Simulation summary

* RhBaSeO6 (space group P312, no. 149), in the BaRhTeO6 lattice: optPBE-vdW (remark: doubtful: the average over energy may be far from the value at the Fermi level itself, and can even change the other way) density of states within about 0.2 eV of the Fermi energy 0.550 states/eV per atom
* BiMg2KNaSb (space group Aem2, no. 39): HSE calculated Eg (direct) 1.119 eV
* GaZr5HfSb2 (space group Amm2, no. 38), ε_biax = -3% in the (001) plane: r²SCAN density of states within about 0.2 eV of the Fermi energy 0.320 states/eV per atom, E_strained − E_unstrained 27.14 meV atom⁻¹, average in-plane normal stress (+ tensile, − compressive) -6.787 GPa
* TaB (space group Fm-3m, no. 225): AM05 calculated energy gap 0.00 eV [observed: TaB (Cmcm): band gap = 0 eV (a metal, no gap)]
* BiIn2S (space group R-3m, no. 166): DFT-LDA (remark: doubtful) average Fermi velocity 7.860 10⁵ m/s
* AlB2-type CrB2 (space group P6/mmm, no. 191): BLYP+SOC magnetic moment per atom 0.27 Bohr magnetons per atom
* HfBe2 (space group P6/mmm, no. 191), under uniaxial strain of +2.25% in the [11-20] direction, other dimensions fixed: r²SCAN (remark: without LO-TO splitting) ω_max(Γ) 626 1/cm
* Nb5MoCo4 (space group P4/mmm), -1% biaxial strain in the (001) plane: r²SCAN cell volume per atom 14.4 Å3/atom
* Si4CSn2Ge (space group P1), Cm order with 33% unlike pairs: optPBE-vdW calculated energy gap 0.00 eV
* chalcopyrite AgAlSe2 (space group I-42d), +1% uniaxial strain along [001], other dimensions held: GGA-PBEsol strong-absorption edge at α = 10 × 10⁴ cm⁻¹ 2.626 eV, reflectance R at λ = 589 nm 26.27 %, index of refraction at 589 nm 3.084, k (589 nm) 0.229, index of refraction at 193 nm 2.003, k (193 nm) 2.069 [observed: unstrained AgAlSe2 (chalcopyrite, I-42d): refractive index = 2.47]
* ordered LaMo0.5W0.5N3 (space group R3, no. 146): r²SCAN (remark: doubtful) effective mass of electrons 0.69 m0
* Cu2AgNi (space group P2/m, no. 10), ε_biax = -1% in the (100) plane: SevenNet-0 (machine-learned potential) cell volume per atom 13.1 Å3/atom